Formula	Space group	Case	Theory	Remark	Result
ferroelectric orthorhombic HfO$_{2}$	-	N$_{O}$–Mg$_{Hf}$ pair, minimum-energy configuration at every charge state	HSE06 hybrid DFT	the supercell may bias an open shell's anisotropy; not checked against measurements	ΔE$_{f}$ (q = +2, E$_{F}$ = E$_{VBM}$) at a hydrostatic volume change ΔV/V$_{0}$ = -1.5% 68 meV; ΔE$_{f}$ (q = +2, E$_{F}$ = E$_{VBM}$) at a hydrostatic volume change ΔV/V$_{0}$ = +1.5% -88 meV; E$_{form}$(ε$_{biax}$ = -2%) − E$_{form}$(ε$_{biax}$ = 0), (001) plane, q = +2, E$_{F}$ = E$_{V}$ 96 meV; E$_{form}$(ε$_{biax}$ = +2%) − E$_{form}$(ε$_{biax}$ = 0), (001) plane, q = +2, E$_{F}$ = E$_{V}$ -176 meV; change in defect formation energy at -1% strain under uniaxial stress along [100], charge state +2, Fermi level at the VBM 13 meV; change in defect formation energy at +1% strain under uniaxial stress along [100], charge state +2, Fermi level at the VBM -18 meV
4H-SiC	P63mc	Pt on Si's site, in its lowest form at each charge	HSE06 hybrid DFT	not checked against measurements	ΔE$_{f}$ (q = +1, E$_{F}$ = E$_{VBM}$) at a hydrostatic volume change ΔV/V$_{0}$ = -1.5% 133 meV; ΔE$_{f}$ (q = +1, E$_{F}$ = E$_{VBM}$) at a hydrostatic volume change ΔV/V$_{0}$ = +1.5% -128 meV; E$_{form}$(ε$_{biax}$ = -2%) − E$_{form}$(ε$_{biax}$ = 0), (001) plane, q = +1, E$_{F}$ = E$_{V}$ 255 meV; E$_{form}$(ε$_{biax}$ = +2%) − E$_{form}$(ε$_{biax}$ = 0), (001) plane, q = +1, E$_{F}$ = E$_{V}$ -88 meV; formation enthalpy change of the defect in charge state +1 with uniaxial loading along [100] to -1% strain, preferred orientation, Fermi energy at the valence-band edge 98 meV; formation enthalpy change of the defect in charge state +1 with uniaxial loading along [100] to +1% strain, preferred orientation, Fermi energy at the valence-band edge -2 meV
wurtzite AlN	P63mc	O on N's site next to Y on Al's site, in its lowest form at each charge	HSE06 hybrid DFT	not checked against measurements	ΔE$_{f}$ (q = -1, E$_{F}$ = E$_{VBM}$) at a hydrostatic volume change ΔV/V$_{0}$ = -1.5% 354 meV; ΔE$_{f}$ (q = -1, E$_{F}$ = E$_{VBM}$) at a hydrostatic volume change ΔV/V$_{0}$ = +1.5% -348 meV; E$_{form}$(ε$_{biax}$ = -2%) − E$_{form}$(ε$_{biax}$ = 0), (001) plane, q = -1, E$_{F}$ = E$_{V}$ 827 meV; E$_{form}$(ε$_{biax}$ = +2%) − E$_{form}$(ε$_{biax}$ = 0), (001) plane, q = -1, E$_{F}$ = E$_{V}$ -857 meV; formation enthalpy change of the defect in charge state -1 with uniaxial loading along [100] to -1% strain, preferred orientation, Fermi energy at the valence-band edge 145 meV; formation enthalpy change of the defect in charge state -1 with uniaxial loading along [100] to +1% strain, preferred orientation, Fermi energy at the valence-band edge -166 meV
Si-I	-	Zn$_{Si}$–As$_{Si}$ pair, minimum-energy configuration at every charge state	HSE06 hybrid DFT	-	change in defect formation energy at -1.5% volumetric strain under hydrostatic deformation, charge state 0 44 meV; change in defect formation energy at +1.5% volumetric strain under hydrostatic deformation, charge state 0 -46 meV; formation energy shift for q = 0 under -2% in-plane biaxial strain on (001), energetically preferred orientation -26 meV; formation energy shift for q = 0 under +2% in-plane biaxial strain on (001), energetically preferred orientation -154 meV; ΔE$_{form}$ (-1% strain, uniaxial stress ∥ [110], q = 0, most stable orientation) -42 meV; ΔE$_{form}$ (+1% strain, uniaxial stress ∥ [110], q = 0, most stable orientation) -47 meV